Calculated properties

Formula, Case, Theory, Remark, Activation barrier for ferroelectric switching [meV per formula unit]
wurtzite Al₀.₆₇Sc₀.₃₃N with substitutional Hf (8.33% of cations) and substitutional C (8.33% of anions), "0 GPa, one Al₂₈Sc₁₆Hf₄C₄N₄₄ quasirandom supercell, lowest of the unconstrained ferroelectric switching paths found, 48 formula units", PBEsol, not checked against measurements, 35.2